{"formula": "Al2NiCo", "sg": "I4/mmm", "xc": "EAM (force field)", "shear modulus (Hill average) [GPa]": 89.70, "Young's modulus (Hill average) [GPa]": 226.0, "elastic constant C11 [GPa]": 292.0, "elastic constant C12 [GPa]": 61.18, "elastic constant C13 [GPa]": 111.5, "elastic constant C33 [GPa]": 257.8}
{"formula": "hexagonal close-packed lutetium", "case": "(0001)-oriented surface, slab thickness = 10.7 Å", "xc": "DFT-PBE", "work function [eV]": 2.74, "lab value": "Lu (hcp, P63/mmc): work function = 3.3 eV"}